Calculated properties

EtSH adsorbed on hydroxylated α-Al2O3(1-102), with 4.1 terminal OH and 4.1 bridging OH per nm², coverage 0.82 per nm², reacted: split into C2H5S (on Al) and H (on O), 1 S-H bond opened; RPBE-D3//r²SCAN+rVV10 (remark: not checked against measurements; other products may be lower); reactive adsorption energy from the gas (negative if exothermic) -1.09 eV
O3 on β-Si3N4(10-10) with surface coverages of 4.5 NH2/nm² and 4.5 NH/nm², coverage 0.76 per nm², reacted: split into NOH2 (with NH2 from the surface, unbound) and O2 (on Si), 1 O-O bond opened; r²SCAN+rVV10 (remark: not checked against measurements; other products may be lower); reactive adsorption energy from the gas (negative if exothermic) -1.53 eV
AlMe2(OiPr) adsorbed on Ge(100)-(2×1), with one Cl on each dimer atom, coverage 0.78 per nm², reacted: AlC5H13OCl (with Cl from the surface, on Ge); RPBE-D3//r²SCAN+rVV10 (remark: not checked against measurements; counts from the monomer, though the vapour can be largely dimers; other products may be lower); reactive adsorption energy from the gas (negative if exothermic) -0.45 eV
In(CH3)3/GaSb(110) (clean surface), coverage 0.63 per nm², reacted: split into InC2H6 (on Sb) and CH3 (on Ga), 1 In-C bond opened; ωB97M-V//r²SCAN+rVV10 (remark: the same calculation in r2SCAN+rVV10 missed its lab check); reactive adsorption energy from the gas (negative if exothermic) -1.77 eV
Si2H6 adsorbed on bare GaN(10-10), coverage 1.01 per nm², reacted: split into Si2H4 (on N) and 2 × H (on Ga), 2 Si-H bonds opened; HSE06-D3//r²SCAN+rVV10 (remark: not checked against measurements; other products may be lower); reactive adsorption energy from the gas (negative if exothermic) -4.71 eV
AsH3 adsorbed on the clean Ni(111) surface, coverage 1.20 per nm², reacted: split into As (on Ni) and 3 × H (on Ni), 3 As-H bonds opened; RPBE (remark: the same calculation in r2SCAN+rVV10 missed its lab check; other products may be lower); reactive adsorption energy from the gas (negative if exothermic) -2.71 eV
SiMe3Cl adsorbed on bare Si(111), with adatoms and rest atoms (2×2), coverage 0.65 per nm², reacted: split into SiC3H9 (on Si) and Cl (on Si), 1 Si-Cl bond opened; ωB97M-V//r²SCAN+rVV10 (remark: the same calculation in r2SCAN+rVV10 missed its lab check; other products may be lower); reactive adsorption energy from the gas (negative if exothermic) -2.27 eV
SiH(NMe2)3 adsorbed on bare Ta(110), coverage 0.81 per nm², reacted: split into SiC6H18N3 (on Ta) and H (on Ta), 1 Si-H bond opened; rev-vdW-DF2 (remark: the same calculation in r2SCAN+rVV10 missed its lab check; other products may be lower); reactive adsorption energy from the gas (negative if exothermic) -3.24 eV
adsorbed CF on a bare monoclinic ZrO2 (-111) surface, coverage 0.75 per nm², reacted: split into C (on O and Zr) and F (on Zr), 1 C-F bond opened; ωB97M-V//r²SCAN+rVV10 (remark: not checked against measurements; other products may be lower); reactive adsorption energy from the gas (negative if exothermic) -3.88 eV
adsorbed GeH4 on a bare monoclinic HfO2 (001) surface, coverage 0.95 per nm², reacted: split into GeH3 (on O) and H (on Hf), 1 Ge-H bond opened; r²SCAN+rVV10 (remark: not checked against measurements; the surface is metastable, as it has a lower form; other products may be lower); reactive adsorption energy from the gas (negative if exothermic) -1.04 eV
SiH2I2/fluorinated rutile-TiO2(110) (F_t 5.2 nm⁻², F_br 5.2 nm⁻²), coverage 0.87 per nm², reacted: split into SiHF2I (with F2 from the surface, unbound) and HI (unbound), 1 Si-H and 1 I-Si bonds opened and 1 I-H bond formed; HSE06-D3//r²SCAN+rVV10 (remark: not checked against measurements; electrons probably enter the slab's conduction band, so it's sensitive to the cell and method; depends on the slab's thickness; the surface is metastable, as it has a lower form; other products may be lower); reactive adsorption energy from the gas (negative if exothermic) -1.65 eV
atomic N adsorbed on α-cristobalite SiO2(101) with 4.9 Cl per nm², coverage 0.61 per nm², reacted: NCl (with Cl from the surface, on Si); rev-vdW-DF2//r²SCAN+rVV10 (remark: not checked against measurements; other products may be lower); reactive adsorption energy from the gas (negative if exothermic) -1.83 eV
SiH2Cl2 adsorbed on hydroxylated tetragonal SrTiO3(001), SrO-ended, with 3.3 OH that bridge two Sr and 3.3 lattice OH per nm², coverage 0.83 per nm², reacted: split into SiH2Cl (on O and Sr) and Cl (on Sr), 1 Si-Cl bond opened; RPBE-D3//r²SCAN+rVV10 (remark: not checked against measurements; the real surface's reconstruction is left out; the surface is metastable, as it has a lower form; other products may be lower); reactive adsorption energy from the gas (negative if exothermic) -2.10 eV
MoF6 adsorbate on a bare hexagonal La2O3(0001) slab, coverage 0.83 per nm², reacted: split into MoOF5 (with O from the surface, on La) and F (on La), 1 Mo-F bond opened; ωB97M-V//r²SCAN+rVV10 (remark: not checked against measurements; other products may be lower); reactive adsorption energy from the gas (negative if exothermic) -4.30 eV
HCOOH on fluorinated bixbyite Y2O3(111) (3.1 bridging F/nm²), coverage 0.52 per nm², reacted: split into CHO2 (on Y) and H (on O), 1 O-H bond opened; rev-vdW-DF2//r²SCAN+rVV10 (remark: not checked against measurements; other products may be lower); reactive adsorption energy from the gas (negative if exothermic) -2.41 eV
Hf(NMe2)4 adsorbed on AlN(0001), with OH on three in four of the top Al atoms and H2O on the rest, coverage 1.00 per nm², reacted: HfC8H26N4 (with H2 from the surface, on O), 1 C-H bond opened and 1 N-H bond formed; RPBE-D3//r²SCAN+rVV10 (remark: not checked against measurements; the slab has an unscreened polarization field; the surface is metastable, as it has a lower form; other products may be lower); reactive adsorption energy from the gas (negative if exothermic) -1.98 eV